First-principles data

Task: estimate the rVV10 result for a freestanding sheet of ULi2Br6 (#163) (1-layer) (remark: not the ground state).
Answer: net magnetic moment μ 0.22 Bohr magnetons per atom

Q: What does r2SCAN+rVV10 give for Co2RhMo(11-20) surface (#156) (thickness t = 4.0 Å)?
A: The net magnetic moment μ is 1.14 Bohr magnetons per atom.